Calculated properties

amorphous phase of In-Ga-Zn-O with 2:1:1 cation stoichiometry, Ga atom (with a share of the trapped electrons; neighbours O at 1.89, 1.93, 2.01 and 2.31 Å; nearest metal Zn at 2.73 Å; 1.78 Å from the defect) at an O vacancy (charge 0; the missing O was bonded to 1 In, 1 Ga and 2 Zn; nearest metals In at 1.5 Å, Ga at 1.8 Å, Zn at 1.8 Å, Zn at 2.8 Å and Ga at 3.7 Å) by HSE06 on r²SCAN geometries (remark: such values missed their lab check; a learned potential made the glass) → ⁷¹Ga QCC (C_Q) 19.3 MHz, EFG asymmetry parameter η 0.63
HI/Ru(0001), clean surface, not dissociated, surface concentration 0.99E14 cm-2 by r²SCAN+rVV10 (remark: at best metastable, as a reacted form is lower in r2SCAN+rVV10) → deformation energy of the substrate 0.05 eV, E_def(adsorbate) 0.01 eV, interaction energy (E_int) of the distorted fragments, adsorbate and surface -0.94 eV, E_ads,nl (nonlocal dispersion part of the adsorption energy) -0.29 eV, zero-point energy change upon adsorption (ΔZPE) 0.02 eV, harmonic wavenumber of the highest-frequency adsorbate mode 2017 cm-1
aqueous cleavage of the Si-O bond of SiH2(SiH3)-OH (a cluster model of silicon) by F⁻, 3 extra explicit H2O, [etchant] = 1 M, associative pathway by PBE0-D3(BJ)/SMD//B3LYP-D4 (remark: this method missed its lab check) → ΔG of the reactant complex vs. separated reactants (25 °C) 16.3 kJ mol⁻¹, free energy ΔG of the reaction intermediate referenced to infinitely separated reactants (adduct, 25 °C) 35.4 kJ mol⁻¹, relative free energy of the product complex (PC) at 25 °C, with the sum of the isolated reactants set to zero 36.6 kJ mol⁻¹
reaction MoCl5(NCO)(g) + e⁻ → MoCl4(NCO)⁺(g) + Cl(g) + 2e⁻ by r²SCAN-D4//ωB97X-D3(BJ) (remark: not checked against measurements) → thermochemical threshold Eth(0 K) 10.37 eV
reaction Rh(cod)* → Rh(cyclo[CH2CH2CHCHCH2CHCHCH])* + H* on Rh(111) precovered with 4.0 N per nm², 1.01 nm² cell, cod: 1,5-cyclooctadiene by r²SCAN+rVV10//rev-vdW-DF2 (remark: this method puts whole depositions too far uphill; the slab's lower magnetic state isn't used) → reaction energy relative to isolated adsorbed species, without coadsorbate interactions 0.53 eV
reaction of H3PO4 with TaO(OH)2–OTaO(OH)2 (model compound for Ta2O5) that cleaves the Ta–O linkage in aqueous solution, plus 3 explicit H2O, etchant conc. 1 M, route beginning with attachment of the incoming group to the metal by ωB97M-V/SMD//B3LYP-D4 (remark: this method missed its lab check; the metal has fewer neighbors than in many solids, so may react far more easily than its film; the metal may hold too few waters; ωB97M-V's barriers on metals are below measured ones; forms with a further bridge, which can be much lower, were left out) → in vacuo electronic energy contribution to the free energy of activation at 25 °C 38.6 kJ mol⁻¹, implicit-solvent correction to the activation free energy at 25 °C 9.2 kJ mol⁻¹, ΔZPVE term in ΔG‡ (25 °C) 5.8 kJ mol⁻¹, thermal enthalpy term in the activation free energy at 25 °C -3.6 kJ mol⁻¹, entropic barrier −TΔS‡ at 25 °C 6.6 kJ mol⁻¹
amorphous Al2O3 with 7.2 OH per nm², band of the Al-O stretch of OH bonded to Al (mixed with the bend of OH bonded to Al; the 3rd highest in wavenumber of 3 such; one mode per cell), 1.1 nm² cell by GGA-PBEsol (remark: one small patch, and a learned potential made the glass) → average bond length for the stretching mode 1.814 Å
β-Si3N4(0001) (F: 6.0 nm⁻², NH: 6.0 nm⁻²) plus 2.7 adsorbed HF per nm², reaction HF(g) → HF(surface, split or whole), lateral cell area of 1.50 nm² by r²SCAN+rVV10 (remark: not checked against measurements; a rebuilt layer, which a real surface needn't reach) → average ΔE of reaction over the coverage range from zero to the present coverage -1.04 eV, average reaction energy from 1.3 per nm² to this coverage -1.12 eV
Ge-doped monoclinic Hf0.5Zr0.5O2 (P21/c) with 6.25% of cation sites substituted, epitaxial constraint: polar phase (001), biaxial strain -1%, orientation of lowest energy for this phase, 1 SQS, Hf15Zr15Ge2O64 by r²SCAN+rVV10 (remark: not checked against measurements) → energy above the polar Pca2_1 film -23.9 meV per formula unit
Ruddlesden-Popper Sr2TiO4 with 2 Al for Ti and 1 O vacancy in 4 formula units, lowest arrangement found, stress-free, space group Cmmm by GGA-PBEsol (remark: not checked against measurements) → min. optical phonon freq. at Γ (27 atoms/cell, no NAC) 74 cm-1, max. optical phonon freq. at Γ (27-atom cell, no NAC) 884 cm-1
otherwise H-covered Si(001)-2×1, with one Ga atom just under the site, reaction SiH2Cl2(g) → SiH2Cl* + Cl* (dissociative adsorption) at the two atoms of one dimer (bare Si and bare Si), 2.36 nm² cell by r²SCAN+rVV10 (remark: not checked against measurements) → reactant adsorption energy (negative if bound) -0.39 eV, E_rxn (product vs. separated reactants) -1.68 eV
HfI4 adsorbed on hydroxylated m-ZrO2(-111), 4.5 bridging OH nm⁻², not dissociated, surface concentration 0.75E14 cm-2 by ωB97M-V//r²SCAN+rVV10 (remark: not checked against measurements; a bond of the surface opens) → adsorption energy, negative when adsorption is favourable -3.66 eV
single Ir adatom on Rh_1ML/Ir(111) (pseudomorphic) by RPBE (remark: the same calculation in r2SCAN+rVV10 missed its lab check on metal adatoms; the added element's arrangement is assumed) → adsorption energy relative to the free atom (negative = bound) -4.384 eV
interstitial F in amorphous InGaZnO4 of low density (5.24 g/cm³), at a site where it rests at charge -1 as a fluoride ion, with F bonded to Ga at 1.96 Å, In at 2.38 Å, In at 2.54 Å, Fermi level at the conduction band minimum, against ½F2 by DD-PBE0 (remark: a learned potential made the glass; not checked against measurements; one site in one model) → defect formation energy E^f[X^q] for q = -1 -3.75 eV
CsC8 [P6/mmm], r2SCAN structure by HSE06 + Boltzmann transport with a constant mean free path (remark: the same calculation in r2SCAN missed its lab check; so anisotropic that a polycrystal's value can lie far from the mean) → nH(295 K) from the magnitude of the mean Hall coefficient 2.00 ×10²² cm⁻³, 295 K Hall mobility per nm of MFP 1.36 cm²/(V s)
gaseous Mo(NtBu), name: (tert-butylimido)molybdenum by ωB97M-V//ωB97X-D3(BJ) (remark: a ground state's spin is unsure) → Mo 5s character of the orbital vacated on vertical ionization 78 %, Mo 4d character of the orbital vacated on vertical ionization 18 %, rms radius of the hole orbital for vertical ionization 2.0 Å
Si(111), with one H on each top Si atom, O atom (in C5H3F6O2; bonded to C, and to Si of the surface; accepting an H bond from O) of reacted hexafluoroacetylacetone (enol) (turned into C5H3F6O2 (with H from the slab, on Si)), coverage 0.87 per nm² by PBEsol ΔSCF on r²SCAN+rVV10 geometries (remark: not checked against measurements; other products may be lower) → core-level O 1s binding-energy shift (relative to O bonded to C in gaseous Hhfac) -1.94 eV
O vacancy (V_O) in an MIM stack of amorphous SiO2 with TaN(001) electrodes, 4.0 more O atoms/nm², in a-SiO2, 8.0 Å from the outermost atomic plane of the electrode at interface 2, coordinated by 2 Si, 8.0×10¹³ cm⁻² by r²SCAN (remark: one site in one model; not checked against measurements) → E_form (EF = electrode Fermi level, μ referenced to molecular O2) 5.45 eV, segregation energy of this site's O to the nearer interface (negative = segregation favored) 1.71 eV
α-cristobalite SiO2(101) at a surface fluorine density of 4.9 nm⁻², ligand transfer F* + SiCl2(CH3)2 → Cl* + SiFCl(CH3)2, which hands Cl to a top Si atom (originally bonded to 3 O and 1 F), lateral cell area of 1.63 nm² by RPBE//r²SCAN+rVV10 (remark: r2SCAN+rVV10 missed its lab check on barriers) → ΔE‡ relative to the adsorbed state 2.09 eV, ETS − E_separated reactants 2.32 eV, transition-state energy relative to the adsorbed products 2.02 eV, effective activation energy Ea,eff (largest uphill climb from any state to a later one, desorption included) 2.32 eV
an isolated pair of neutral La atoms, lowest electronic state found, spin-unrestricted by scalar-relativistic r²SCAN → S² expectation value at an internuclear distance of 0.35 Å 2.01, S² expectation value at an internuclear distance of 0.4 Å 6.01, S² expectation value at an internuclear distance of 0.45 Å 0.00, S² expectation value at an internuclear distance of 0.5 Å 0.00, S² expectation value at an internuclear distance of 0.6 Å 0.00, S² expectation value at an internuclear distance of 0.7 Å 2.00
clean (110) facet of Mo, tetrakis(dimethylamido)hafnium adsorbed on a full inhibitor layer of acetylacetone (enol) (bound by Hacac → C5H7O2* + ½ H2; 3.3 per nm²), less one molecule per cell,, lateral cell area: 1.54 nm² by r²SCAN+rVV10 → closest H···O contact, H of the molecule to O of an inhibitor 2.41 Å, Hf height of the precursor above the pristine layer's top heavy atom 3.0 Å, total Bader charge of the adsorbed molecule -0.01 e
pristine anatase TiO2(101), ordered monolayer of the thiol C6H6S (R-SH → RS* + H*, R = phenyl, H* on a surface anion) by optB88-vdW on rev-vdW-DF2 geometries (remark: not checked against measurements; a small difference, which magnifies errors; at one density or more, protons moved, so the layer isn't quite the equation's product) → energy change per molecule added on taking the packing density from 2.58 to 3.45 per nm² (negative if energy is released) -0.3 eV
the gas-phase dissociative electron attachment e⁻ + RhMeF → RhF⁻ + CH3 by PBE0-D3(BJ)//ωB97X-D3(BJ) (remark: not checked against measurements; a ground state's spin is unsure) → thermochemical threshold Eth(0 K) 0.93 eV
initially bare Al(111), after adsorbing 21.8 H per nm², reaction H(g) → H(surface), 0.83 nm² cell by RPBE//r²SCAN+rVV10 (remark: r2SCAN+rVV10 missed its lab check; a rebuilt layer, which a real surface needn't reach) → average ΔE of reaction over the coverage range from zero to the present coverage -2.10 eV
one Ta atom on free-standing monolayer 1H-WS2 with O in place of one S of the upper face by RPBE on r²SCAN+rVV10 geometries (remark: the same calculation in r2SCAN+rVV10 missed its lab check; a lower state that displaces an atom of the sheet isn't counted) → Eb at the lowest-energy site, relative to the free atom (positive = bound) 2.66 eV, energy at the most stable site relative to an adatom on the pristine sheet -1.11 eV
gaseous Mo(O)HCl, name: chlorohydridooxomolybdenum by ωB97X-D3(BJ) → Hirshfeld charge on Mo 0.69 e, Hirshfeld charge on O -0.31 e, Hirshfeld charge on H -0.15 e, Hirshfeld charge on Cl -0.23 e, Hirshfeld spin on Mo 1.96, Hirshfeld spin on O -0.05
dimerized Ge(100)-(2×1) slab with one Ge–OH and one Ge–H bond per dimer (all Ge–OH on the same side of the row), band of the bend of OH bonded to Ge (the lower in wavenumber of 2 such; one mode per cell) at the reacting site after the step O-H* + HfCl4 → O-HfCl3* + HCl, lateral cell size 1.3 nm² by rev-vdW-DF2 (remark: not checked against measurements; the product may have lower forms) → IIR per cell (E ⊥ surface) 14 km/mol
Au cluster with 4 atoms on Co(0001), lowest-energy flat-lying configuration by RPBE → closest Au···Au contact within the cluster 2.82 Å, shortest bond length to surface Co 2.59 Å, qB(cluster) -1.10 e, Hirshfeld net spin population N↑ − N↓ of the cluster 0.4 Bohr magnetons, adhesion energy of the cluster to the support, without cluster relaxation energy (positive = attractive) 6.60 eV
bare TiN(100) slab, tetrakis(dimethylamido)hafnium adsorbed on a full inhibitor layer of 3-hexyne (bound by hexyne → C6H9* + ½ H2; 2.8 per nm²), less one molecule per cell,, lateral cell area: 1.78 nm² by optB88-vdW//r²SCAN+rVV10 (remark: not checked against measurements; its electronic state is in doubt) → adsorption energy for molecular (undissociated) adsorption, negative if favorable -1.24 eV
MoO2(HBr)NBr adsorbed on Mo/N-terminated β-Mo2N(001) by RPBE//rev-vdW-DF2 (remark: the same calculation in rev-vdW-DF2 missed its lab check) → formation energy referenced to solid Mo and gas-phase HBr, NH3, H2O and H2 -2.43 eV
Σ7 (111) twist grain boundary in rock-salt MgO by r²SCAN → shortest Mg-Mg distance 2.66 Å, Mg-O distance of closest approach 1.83 Å, shortest O-O distance 2.70 Å
vitreous HfO2, one N2 molecule by transition-state theory on r²SCAN+rVV10 (remark: not checked against measurements; a learned potential made the glass; for the intact gas, which may also react with the glass; uncertain by an order of magnitude or more; a real film may be far more permeable; in some cells the gas reacts beyond the saddle, or a lower path may be missing, or the gas is partly an ion, which semilocal DFT favours, or the gas only turns or shifts at the saddle) → dilute-gas permeability at 25 °C (log10 of the value in mol/(m s Pa), median of 5 cells) -96.8, dilute-gas permeability at 200 °C (log10 of the value in mol/(m s Pa), median of 5 cells) -67.0, dilute-gas permeability at 400 °C (log10 of the value in mol/(m s Pa), median of 5 cells) -51.8